formula	space group	functional	remark	result
LaAuTeS	#166	r2SCAN + SOC	The undoped crystal's own electrons and holes change the coefficient by 10 μV/K or more up to 10¹⁹ per cm³ at 300 K, up to 10²⁰ at 600 K and up to 10²⁰ at 900 K, and the second set's often at heavier doping and lower temperature too. Those values, of which some even have their sign reversed, hang on the gap, and on giving electrons and holes the same relaxation time. r2SCAN can close a real gap	intrinsic carrier concentration at 300 K 6.3e+18 cm⁻³; intrinsic carrier concentration at 600 K 1.6e+19 cm⁻³; intrinsic carrier concentration at 900 K 2.8e+19 cm⁻³
In$_{2}$GaAlTe$_{4}$	#5	r2SCAN + SOC	The undoped crystal's own electrons and holes change the coefficient by 10 μV/K or more up to 10¹⁹ per cm³ at 600 K and up to 10²⁰ at 900 K, and the second set's often at heavier doping and lower temperature too. Those values, of which some even have their sign reversed, hang on the gap, and on giving electrons and holes the same relaxation time. r2SCAN usually makes a gap too narrow. HSE06 gives these bands a gap of 0.70 eV	intrinsic carrier concentration at 300 K 4.1e+15 cm⁻³; intrinsic carrier concentration at 600 K 1.5e+18 cm⁻³; intrinsic carrier concentration at 900 K 1.3e+19 cm⁻³
Pr2Ti2O5S2	I4/mmm	r2SCAN + SOC	The undoped crystal's own electrons and holes change the coefficient by 10 μV/K or more up to 10¹⁸ per cm³ at 900 K, and the second set's often at heavier doping and lower temperature too. Those values hang on the gap, and on giving electrons and holes the same relaxation time. r2SCAN usually makes a gap too narrow. In the DFT code and without spin-orbit coupling, HSE06 gives these bands a gap of 2.05 eV	intrinsic carrier concentration at 600 K 2e+15 cm⁻³; intrinsic carrier concentration at 900 K 1.5e+17 cm⁻³
Bi$_{3}$InS$_{6}$	#160	r2SCAN + SOC	The undoped crystal's own electrons and holes change the coefficient by 10 μV/K or more up to 10¹⁸ per cm³ at 600 K and up to 10¹⁹ at 900 K, and the second set's often at heavier doping and lower temperature too. Those values, of which some even have their sign reversed, hang on the gap, and on giving electrons and holes the same relaxation time. r2SCAN usually makes a gap too narrow. HSE06 gives these bands a gap of 0.81 eV	intrinsic carrier concentration at 300 K 1.3e+14 cm⁻³; intrinsic carrier concentration at 600 K 1.3e+17 cm⁻³; intrinsic carrier concentration at 900 K 1.8e+18 cm⁻³
Ge$_{3}$As$_{2}$Se$_{6}$	#166	r2SCAN + SOC	The undoped crystal's own electrons and holes change the coefficient by 10 μV/K or more up to 10¹⁹ per cm³ at 600 K and up to 10²⁰ at 900 K, and the second set's often at heavier doping and lower temperature too. Those values hang on the gap, and on giving electrons and holes the same relaxation time. r2SCAN usually makes a gap too narrow. HSE06 gives these bands a gap of 0.54 eV	intrinsic carrier concentration at 300 K 3.8e+16 cm⁻³; intrinsic carrier concentration at 600 K 3.1e+18 cm⁻³; intrinsic carrier concentration at 900 K 1.8e+19 cm⁻³
PtSnSe	#29	r2SCAN + SOC	The undoped crystal's own electrons and holes change the coefficient by 10 μV/K or more up to 10¹⁹ per cm³ at 600 K and up to 10²⁰ at 900 K, and the second set's often at heavier doping and lower temperature too. Those values, of which some even have their sign reversed, hang on the gap, and on giving electrons and holes the same relaxation time. r2SCAN usually makes a gap too narrow. HSE06 gives these bands a gap of 0.67 eV	intrinsic carrier concentration at 300 K 2e+15 cm⁻³; intrinsic carrier concentration at 600 K 7e+17 cm⁻³; intrinsic carrier concentration at 900 K 7.6e+18 cm⁻³
SrCaAgBi	F-43m	HSE06 + SOC	-	intrinsic carrier concentration at 300 K 7.7e+18 cm⁻³; intrinsic carrier concentration at 600 K 4.1e+19 cm⁻³; intrinsic carrier concentration at 900 K 1.1e+20 cm⁻³
CaAgBi	P63mc	r2SCAN + SOC	The undoped crystal's own electrons and holes change the coefficient by 10 μV/K or more up to 10²⁰ per cm³ at 300 K, up to 10²⁰ at 600 K and up to 10²⁰ at 900 K, and the second set's often at heavier doping and lower temperature too. Those values, of which some even have their sign reversed, hang on the overlap, and on giving electrons and holes the same relaxation time. r2SCAN can close a real gap. HSE06 gives these bands no gap	intrinsic carrier concentration at 300 K 6.6e+19 cm⁻³; intrinsic carrier concentration at 600 K 8.5e+19 cm⁻³; intrinsic carrier concentration at 900 K 1.1e+20 cm⁻³
Hg$_{5}$Se$_{4}$S	#160	r2SCAN + SOC	The undoped crystal's own electrons and holes change the coefficient by 10 μV/K or more up to 10¹⁹ per cm³ at 300 K, up to 10²⁰ at 600 K and up to 10²⁰ at 900 K, and the second set's often at heavier doping and lower temperature too. Those values, of which some even have their sign reversed, hang on the overlap, and on giving electrons and holes the same relaxation time. r2SCAN can close a real gap. HSE06 gives these bands no gap	intrinsic carrier concentration at 300 K 3.9e+18 cm⁻³; intrinsic carrier concentration at 600 K 1.2e+19 cm⁻³; intrinsic carrier concentration at 900 K 2.4e+19 cm⁻³
Cu2InAlSe4	I-42m	r2SCAN + SOC	The undoped crystal's own electrons and holes change the coefficient by 10 μV/K or more up to 10¹⁹ per cm³ at 600 K and up to 10¹⁹ at 900 K, and the second set's often at heavier doping and lower temperature too. Those values, of which some even have their sign reversed, hang on the gap, and on giving electrons and holes the same relaxation time. r2SCAN usually makes a gap too narrow. HSE06 gives these bands a gap of 1.14 eV	intrinsic carrier concentration at 300 K 1.9e+15 cm⁻³; intrinsic carrier concentration at 600 K 3.6e+17 cm⁻³; intrinsic carrier concentration at 900 K 3e+18 cm⁻³
ZnSnAsP	I212121	r2SCAN + SOC	The undoped crystal's own electrons and holes change the coefficient by 10 μV/K or more up to 10¹⁸ per cm³ at 900 K, and the second set's often at heavier doping and lower temperature too. Those values hang on the gap, and on giving electrons and holes the same relaxation time. r2SCAN usually makes a gap too narrow. HSE06 gives these bands a gap of 1.13 eV	intrinsic carrier concentration at 600 K 8e+15 cm⁻³; intrinsic carrier concentration at 900 K 2e+17 cm⁻³
ZrTe$_{3}$	#11	HSE06 + SOC	-	intrinsic carrier concentration at 300 K 1.1e+21 cm⁻³; intrinsic carrier concentration at 600 K 1.1e+21 cm⁻³; intrinsic carrier concentration at 900 K 1.1e+21 cm⁻³
SnS	Cmcm	HSE06 + SOC	-	intrinsic carrier concentration at 900 K 4e+16 cm⁻³
Ba7In2Se6F8	C2/m	r2SCAN + SOC	-	intrinsic carrier concentration at 900 K 4.3e+15 cm⁻³
Ta$_{3}$Ru$_{5}$B$_{2}$	#127	HSE06 + SOC	-	intrinsic carrier concentration at 300 K 5.2e+21 cm⁻³; intrinsic carrier concentration at 600 K 5.2e+21 cm⁻³; intrinsic carrier concentration at 900 K 5.2e+21 cm⁻³
AgInHfS$_{4}$	#74	r2SCAN + SOC	The undoped crystal's own electrons and holes change the coefficient by 10 μV/K or more up to 10¹⁸ per cm³ at 900 K, and the second set's often at heavier doping and lower temperature too. Those values hang on the gap, and on giving electrons and holes the same relaxation time. r2SCAN usually makes a gap too narrow. HSE06 gives these bands a gap of 1.55 eV	intrinsic carrier concentration at 600 K 3.9e+15 cm⁻³; intrinsic carrier concentration at 900 K 2.4e+17 cm⁻³
Ag$_{2}$HgGeTe$_{3}$Se	#8	r2SCAN + SOC	The undoped crystal's own electrons and holes change the coefficient by 10 μV/K or more up to 10¹⁸ per cm³ at 300 K, up to 10¹⁹ at 600 K and up to 10²⁰ at 900 K, and the second set's often at heavier doping and lower temperature too. Those values, of which some even have their sign reversed, hang on the gap, and on giving electrons and holes the same relaxation time. r2SCAN usually makes a gap too narrow. HSE06 gives these bands a gap of 0.38 eV	intrinsic carrier concentration at 300 K 6.4e+17 cm⁻³; intrinsic carrier concentration at 600 K 5.8e+18 cm⁻³; intrinsic carrier concentration at 900 K 2e+19 cm⁻³
RbBiS$_{2}$	#166	r2SCAN + SOC	The undoped crystal's own electrons and holes change the coefficient by 10 μV/K or more up to 10¹⁸ per cm³ at 900 K, and the second set's often at heavier doping and lower temperature too. Those values hang on the gap, and on giving electrons and holes the same relaxation time. r2SCAN usually makes a gap too narrow. HSE06 gives these bands a gap of 1.49 eV	intrinsic carrier concentration at 900 K 2e+17 cm⁻³
ZrI$_{2}$	#31	r2SCAN + SOC	The undoped crystal's own electrons and holes change the coefficient by 10 μV/K or more up to 10¹⁸ per cm³ at 300 K, up to 10²⁰ at 600 K and up to 10²⁰ at 900 K, and the second set's often at heavier doping and lower temperature too. Those values, of which some even have their sign reversed, hang on the gap, and on giving electrons and holes the same relaxation time. r2SCAN usually makes a gap too narrow. HSE06 gives these bands a gap of 0.65 eV	intrinsic carrier concentration at 300 K 3e+17 cm⁻³; intrinsic carrier concentration at 600 K 1.5e+19 cm⁻³; intrinsic carrier concentration at 900 K 7.2e+19 cm⁻³
Ba2ZnTeO6	Fm-3m	r2SCAN + SOC	-	intrinsic carrier concentration at 900 K 8.8e+15 cm⁻³
Ta$_{2}$PdSe$_{6}$	#12	r2SCAN + SOC	The undoped crystal's own electrons and holes change the coefficient by 10 μV/K or more up to 10²⁰ per cm³ at 300 K, up to 10²⁰ at 600 K and up to 10²¹ at 900 K, and the second set's often at heavier doping and lower temperature too. Those values, of which some even have their sign reversed, hang on the overlap, and on giving electrons and holes the same relaxation time. r2SCAN can close a real gap. HSE06 gives these bands no gap	intrinsic carrier concentration at 300 K 3.3e+20 cm⁻³; intrinsic carrier concentration at 600 K 3.7e+20 cm⁻³; intrinsic carrier concentration at 900 K 4.3e+20 cm⁻³
AlSnSe$_{2}$	#140	HSE06 + SOC	-	intrinsic carrier concentration at 300 K 1.4e+21 cm⁻³; intrinsic carrier concentration at 600 K 1.4e+21 cm⁻³; intrinsic carrier concentration at 900 K 1.5e+21 cm⁻³
zincblende HgSe	#216	HSE06 + SOC	-	intrinsic carrier concentration at 300 K 1.3e+18 cm⁻³; intrinsic carrier concentration at 600 K 4.4e+18 cm⁻³; intrinsic carrier concentration at 900 K 9.5e+18 cm⁻³
TlBiTe$_{2}$	#166	r2SCAN + SOC	The undoped crystal's own electrons and holes change the coefficient by 10 μV/K or more up to 10¹⁹ per cm³ at 300 K, up to 10¹⁹ at 600 K and up to 10²⁰ at 900 K, and the second set's often at heavier doping and lower temperature too. Those values, of which some even have their sign reversed, hang on the gap, and on giving electrons and holes the same relaxation time. r2SCAN usually makes a gap too narrow. HSE06 gives these bands a gap of 0.05 eV	intrinsic carrier concentration at 300 K 1.5e+18 cm⁻³; intrinsic carrier concentration at 600 K 1e+19 cm⁻³; intrinsic carrier concentration at 900 K 3.2e+19 cm⁻³
YSiTe$_{3}$	#162	r2SCAN + SOC	The undoped crystal's own electrons and holes change the coefficient by 10 μV/K or more up to 10¹⁸ per cm³ at 900 K, and the second set's often at heavier doping and lower temperature too. Those values hang on the gap, and on giving electrons and holes the same relaxation time. r2SCAN usually makes a gap too narrow. HSE06 gives these bands a gap of 1.21 eV	intrinsic carrier concentration at 600 K 1.5e+16 cm⁻³; intrinsic carrier concentration at 900 K 6e+17 cm⁻³
CaGa$_{2}$As$_{2}$	#194	HSE06 + SOC	-	intrinsic carrier concentration at 300 K 5.1e+14 cm⁻³; intrinsic carrier concentration at 600 K 1.5e+17 cm⁻³; intrinsic carrier concentration at 900 K 1.5e+18 cm⁻³
CsAu(NH$_{3}$)	#15	r2SCAN + SOC	The undoped crystal's own electrons and holes change the coefficient by 10 μV/K or more up to 10¹⁸ per cm³ at 900 K, and the second set's often at heavier doping and lower temperature too. Those values hang on the gap, and on giving electrons and holes the same relaxation time. r2SCAN usually makes a gap too narrow. HSE06 gives these bands a gap of 1.08 eV	intrinsic carrier concentration at 600 K 4.6e+15 cm⁻³; intrinsic carrier concentration at 900 K 2.5e+17 cm⁻³
CaWON2	P1	HSE06 + SOC	-	intrinsic carrier concentration at 900 K 8.1e+15 cm⁻³
Cu$_{2}$O	#11	r2SCAN + SOC	The undoped crystal's own electrons and holes change the coefficient by 10 μV/K or more up to 10²⁰ per cm³ at 300 K, up to 10²⁰ at 600 K and up to 10²¹ at 900 K, and the second set's often at heavier doping and lower temperature too. Those values, of which some even have their sign reversed, hang on the overlap, and on giving electrons and holes the same relaxation time. r2SCAN can close a real gap. HSE06 gives these bands a gap of 0.35 eV	intrinsic carrier concentration at 300 K 4.4e+19 cm⁻³; intrinsic carrier concentration at 600 K 5.5e+19 cm⁻³; intrinsic carrier concentration at 900 K 7.5e+19 cm⁻³
BaMg$_{2}$Pb$_{2}$	#129	r2SCAN + SOC	The undoped crystal's own electrons and holes change the coefficient by 10 μV/K or more up to 10²¹ per cm³ at 300 K, up to 10²¹ at 600 K and up to 10²¹ at 900 K, and the second set's often at heavier doping and lower temperature too. Those values, of which some even have their sign reversed, hang on the overlap, and on giving electrons and holes the same relaxation time. r2SCAN can close a real gap. HSE06 gives these bands no gap	intrinsic carrier concentration at 300 K 7.4e+20 cm⁻³; intrinsic carrier concentration at 600 K 7.6e+20 cm⁻³; intrinsic carrier concentration at 900 K 8e+20 cm⁻³
CdSb$_{2}$	#98	HSE06 + SOC	-	intrinsic carrier concentration at 300 K 3.9e+15 cm⁻³; intrinsic carrier concentration at 600 K 5.3e+17 cm⁻³; intrinsic carrier concentration at 900 K 4.1e+18 cm⁻³
Sr$_{2}$ZnAsP	#36	r2SCAN + SOC	-	intrinsic carrier concentration at 600 K 4.5e+14 cm⁻³; intrinsic carrier concentration at 900 K 4.3e+16 cm⁻³